Simulation summary

Task: estimate the r²SCAN with hybrid band edges result for Si0.9Mg0.1O1.16N0.5/GaN (remark: a learned potential made the glass; this method failed a lab check: barrier for electrons).
Answer: conduction-band offset ΔEc (Si0.9Mg0.1O1.16N0.5 relative to GaN) 3.031 eV

Task: estimate the r²SCAN+rVV10 with HSE06 band edges result for the Pb(111)–single-layer HfS2 interface (remark: this method failed a lab check: a barrier's change between two contacts, against spectra).
Answer: ΦBn 0.25 eV and ΦBp 1.803 eV

Task: estimate the r²SCAN+rVV10 with HSE06 band edges result for a Cu(001) coating on Ti-terminated tetragonal perovskite-structured PbTiO3(100).
Answer: ΦBn 0.55 eV

Task: estimate the r²SCAN with HSE06 band edges result for Sc2Pt on top of 3C-SiC(110) (remark: this method failed its lab check).
Answer: ΦBn 0.49 eV and ΦBp 1.73 eV

Q: What does r²SCAN+rVV10 with HSE06 band edges give for a Pb(001) coating on Li-terminated γ-LiAlO2-structured LiAlO2(101)?
A: The ΦBn is 2.94 eV.

Task: estimate the r²SCAN+rVV10 with HSE06 band edges result for a NbRu(101) [P4/mmm]/AgInTe2(110) [I-42d] stack (remark: this method failed a lab check: a barrier's change between two metals on one substrate).
Answer: ΦBn -0.03 eV and ΦBp 0.82 eV

Q: What does r²SCAN+rVV10 with HSE06 band edges give for P63/mmc La(0001) on P-3m1 Cs2PtC2(10-10) (remark: this method failed a lab check: a barrier's change between two metals on one substrate)?
A: The ΦBn is 1.04 eV and the ΦBp is 0.48 eV.

Q: What does r²SCAN+rVV10 with HSE06 band edges give for an Au(001) coating on Ti-terminated tetragonal perovskite-structured PbTiO3(100)?
A: The ΦBn is 1.45 eV.

Task: estimate the r²SCAN+rVV10 with HSE06 band edges result for Pm-3m CoAl(111) on R-3m Sr3P2O8(0001) (remark: this method failed a lab check: a barrier's change between two metals on one substrate).
Answer: ΦBn 3.83 eV and ΦBp 3.71 eV

Task: estimate the r²SCAN with HSE06 band edges result for HfNi2Si2 on top of ZnS(110) (remark: this method failed its lab check).
Answer: ΦBn 1.49 eV and ΦBp 1.87 eV

Q: What does r²SCAN+rVV10 with HSE06 band edges give for a Ti5Te4(110) [I4/m]/BN(110) [F-43m] stack (remark: this method failed a lab check: a barrier's change between two metals on one substrate)?
A: The ΦBn is 2.32 eV and the ΦBp is 3.47 eV.

Q: What does r²SCAN+rVV10 with HSE06 band edges give for a Mo(110) coating on wolframite-structured InTaO4(010)?
A: The ΦBn is 1.07 eV.

Q: What does r²SCAN+rVV10 with HSE06 band edges give for a Pt(111) [Fm-3m]/YCuS2(100) [Pnma] stack (remark: this method failed a lab check: a barrier's change between two metals on one substrate)?
A: The ΦBn is 1.05 eV and the ΦBp is 1.61 eV.

Q: What does r²SCAN+rVV10 with HSE06 band edges give for a LaCu2(10-10) [P6/mmm]/LaYO3(100) [Pnma] stack (remark: this method failed a lab check: a barrier's change between two metals on one substrate)?
A: The ΦBn is 2.14 eV and the ΦBp is 4.22 eV.

Q: What does r²SCAN+rVV10 with HSE06 band edges give for P6/mmm HfB2(10-11) on P63mc BeO(11-20) (remark: this method failed a lab check: a barrier's change between two metals on one substrate)?
A: The ΦBn is 4.66 eV and the ΦBp is 4.93 eV.

Q: What does r²SCAN with HSE06 band edges give for Ca2In on ZnO(10-10) (remark: this method failed its lab check)?
A: The ΦBn is -0.03 eV and the ΦBp is 2.53 eV.